Simulation summary

PBEsol predicts that the cesium thallium arsenide Cs2TlAs (space group #38) has a calculated band gap of 0.30 eV.
evGW0@r²SCAN predicts that Ag2GeSeTe2 (space group #36) has a calculated band gap of 0.64 eV.
CAM-B3LYP gives In6Ga2As4SbP3 (space group #42) a calculated band gap of 3.04 eV.
r²SCAN gives the (010) surface plane of hafnium copper germanide Hf2CuGe (space group #11) (5.6 Å film) a calculated band gap of 0.00 eV.
r²SCAN predicts that the Fe-Co-Pd compound FeCo5Pd2 (space group #156) has a calculated band gap of 0.00 eV.
PBEsol predicts that the (001) surface plane of Ti-Ni compound Ti2Ni3 (space group #63) (4.3 Å film) has a calculated band gap of 0.00 eV.
HSE06 gives the (101) surface plane of Ta-Ir-Rh compound Ta3IrRh2 (space group #123) (8.3 Å film) a calculated band gap of 0.00 eV.
HSE06 gives a (100)-oriented slab of rubidium nickel oxide Rb3NiO2 (about 9 Å thick, with Cs for the outermost Rb) a calculated band gap of 1.08 eV.